Computed values

ScTi4Zn5 (space group P4/mmm, tetragonal)
functional: r²SCAN
ΔEf: -0.26 eV atom⁻¹

SmAuPb (space group P6_3/mmc, hexagonal)
functional: r²SCAN
ΔEf: -0.67 eV atom⁻¹

Ca3Pd4Ga7 (space group C2/m)
functional: r²SCAN
ΔEf: -0.68 eV atom⁻¹

RbNiPuSe3 (space group P2_1/m, monoclinic)
functional: r2SCAN+rVV10
ΔEf: -1.29 eV atom⁻¹

C14H14N4O3 (space group P-1, triclinic)
functional: r2SCAN+rVV10
ΔEf: -0.06 eV atom⁻¹

Na3Mn3GeO8 (space group C2/m, monoclinic)
functional: r2SCAN+U
ΔEf: -2.02 eV atom⁻¹

Rh4ZnGa3 (space group Pmmm, orthorhombic)
functional: r²SCAN
ΔEf: -0.72 eV atom⁻¹

NdClF2 (space group Cmcm, orthorhombic)
functional: r²SCAN
ΔEf: -3.86 eV atom⁻¹

Cr2GeS4 (space group Fd-3m, cubic)
functional: r²SCAN
ΔEf: -0.75 eV atom⁻¹

PtIn3 (space group Pnma, orthorhombic)
functional: r²SCAN
ΔEf: -0.39 eV atom⁻¹

TiV5Cr6 (space group Immm, orthorhombic)
functional: r²SCAN
ΔEf: 0.04 eV atom⁻¹

NiTeF6 (space group R-3, rhombohedral)
functional: r2SCAN+U
ΔEf: -2.16 eV atom⁻¹

Nb2PdGa (space group P4/mmm, tetragonal)
functional: r²SCAN
ΔEf: -0.35 eV atom⁻¹

C7H6Cl2N4 (space group P2_1/c, monoclinic)
functional: r2SCAN+rVV10
ΔEf: 0.01 eV atom⁻¹

SrAl2Ge2 (space group I4/mmm, tetragonal)
functional: r²SCAN
ΔEf: -0.41 eV atom⁻¹

Zr6IrC4 (space group Cmcm, orthorhombic)
functional: r²SCAN
ΔEf: -0.95 eV atom⁻¹

TiCo3 (space group R-3m, rhombohedral)
functional: r²SCAN
ΔEf: -0.14 eV atom⁻¹

Y7SbS5 (space group Cmcm, orthorhombic)
functional: r²SCAN
ΔEf: -1.97 eV atom⁻¹

SrCuSbS3 (space group Pbam, orthorhombic)
functional: r²SCAN
ΔEf: -1.05 eV atom⁻¹

Ba3SrS4 (space group P4/mmm, tetragonal)
functional: r2SCAN+rVV10
ΔEf: -2.44 eV atom⁻¹

NaCu2UBr8 (space group P-1, triclinic)
functional: r2SCAN+U
ΔEf: -1.13 eV atom⁻¹

Li6AuSn (space group R-3m, rhombohedral)
functional: r²SCAN
ΔEf: -0.41 eV atom⁻¹

CsTa(AsO4)2 (space group C2/m, monoclinic)
functional: r²SCAN
ΔEf: -2.01 eV atom⁻¹

Pd6Ag5Al (space group Cmmm)
functional: r²SCAN
ΔEf: -0.25 eV atom⁻¹